Task: estimate the DFT-PBEsol result for ScGaCl6 in C2 (remark: doubtful).
Answer: electron effective mass m* 1.42 m_0

Q: What does PET-OMat-S (machine-learned potential) give for NiRh2Ge3 in P-3m1?
A: The lowest optical phonon frequency at Γ (imaginary shown as negative) is -59.23 cm-1.

Q: What does DFT (LDA) give for MnAlPb in P4/nmm (remark: doubtful; without LO-TO splitting)?
A: The ω_max(Γ) is 319 cm-1.

Q: What does DFT-PBEsol give for Mg6SnAl in P4/mmm (+1% biaxial strain in the (100) plane)?
A: The density of states N(E) averaged over approximately E_F ± 0.2 eV is 0.426 states/eV per atom, the elastic strain energy is 1.339 meV/atom and the avg. in-plane stress (+ = tension) is 0.836 GPa.

Q: What does DFT-PBEsol give for Nb8Tl in I4/mmm?
A: The elastic constant C33 is 258.0 GPa, the elastic constant C44 is 54.61 GPa and the isotropic Poisson ratio (VRH) is 0.393.

Task: estimate the SCAN result for Ba3As2P in P-62m (remark: doubtful: it includes the strain energy of another functional's geometry).
Answer: formation energy -1.25 eV/atom

Q: What does PET-OMAD-S (machine-learned potential) give for TiMo6 in Fmmm?
A: The Hill-averaged shear modulus G_H is 77.54 GPa, the Young's modulus (Voigt–Reuss–Hill average) is 209.0 GPa, the isotropic Poisson ratio (VRH) is 0.348, the longitudinal wave velocity of the polycrystalline aggregate is 5.871 km s⁻¹, the isotropic aggregate V_S is 2.836 km s⁻¹ and the Θ_D (elastic) is 381.9 K.

Task: estimate the DFT-r2SCAN result for Ti2TaMoC3 in P-1 (+0.5% biaxial strain in the (010) plane).
Answer: calculated band gap E_g 0.00 eV

Task: estimate the DFT-r2SCAN result for Ta4VWMn2 in P4/mmm (+3% biaxial strain in the (001) plane).
Answer: a-axis length 3.205 Å, cell parameter along the c axis 12.32 Å, calculated density 14.02 g/cc, mean nearest-neighbour distance 2.725 Å, minimum first-shell distance around Mn 2.707 Å and distance from manganese to the furthest atom in its first coordination sphere 2.716 Å

Task: estimate the DFT-r2SCAN result for MnFe4Al3 in P4/mmm (+2% uniaxial strain along [001], other dimensions held) (remark: doubtful: it relaxed to a cell whose proportions differ from the given one's by over 8%).
Answer: net magnetization 1.48 μB per atom

Q: What does DFT-HSE06 give for Ga2B2NAs3 in Amm2?
A: The V/N is 15.4 Å^3/atom.

Task: estimate the rev-vdW-DF2 result for SnMoSe4 in Cm (at 8 GPa).
Answer: optical reflectivity at a wavelength of 589 nm 50.22 %, 589 nm refractive index 3.000, extinction coefficient κ (λ = 589 nm) 2.847, 193 nm refractive index 1.336 and extinction coefficient κ (λ = 193 nm) 2.329

Q: What does DFT-r2SCAN give for LiCaLuF6 in P3 (+0.8% uniaxial strain along [1-100])?
A: The cell parameter along the c axis is 3.550 Å, the calculated density is 5.540 g/cc, the mean nearest-neighbour distance is 2.170 Å, the minimum first-shell distance around Li is 2.102 Å and the distance from lithium to the furthest atom in its first coordination sphere is 2.243 Å.

Q: What does SOGGA give for TiAl3-type Pd3In in I4/mmm?
A: The density of states N(E) averaged over approximately E_F ± 0.2 eV is 0.454 states/eV per atom and the average Fermi velocity is 5.775 10⁵ m/s.

Task: estimate the r²SCAN+SOC result for TiNb11 in Cmmm (-3% uniaxial strain along [100]).
Answer: calculated band gap E_g 0.00 eV

Q: What does DFT-HSE06 give for BaTiAs2O8 in P-3 (+4.5% biaxial strain in the (0001) plane)?
A: The strain perpendicular to the (0001) plane is -4.018 %.

Q: What does PET-OMat-S (machine-learned potential) give for Pt6Cu3AlIn2 in C2/m (remark: without LO-TO splitting)?
A: The ω_max(Γ) is 278 cm-1.

Q: What does DFT-PBEsol give for LaZn3Al in I4mm (at 2 GPa)?
A: The calculated band gap E_g is 0.00 eV.

Q: What does GW (G₀W₀@r²SCAN) give for C6H4S4 in P-1?
A: The calculated band gap E_g is 3.62 eV.

Task: estimate the HSE06+D3 result for C6H5BrN2 in P-1.
Answer: calculated band gap E_g 3.03 eV

Q: What does M06-SX give for ordered Sr0.5Ca0.5Sc2O4 in Amm2?
A: The calculated band gap E_g is 4.96 eV.

Q: What does TASK give for Mg2Mn2S3Se in Cm?
A: The highest spin magnetic moment among all atomic sites is 4.506 μB.

Q: What does MACE-MPA-0+D3(BJ) (machine-learned potential) give for Na4SnPb3Br12 in I4/m?
A: The formation energy is -1.28 eV/atom.

Task: estimate the DFT-r2SCAN result for Pt8GaGe2 in Immm.
Answer: density of states N(E) averaged over approximately E_F ± 0.4 eV 0.417 states/eV per atom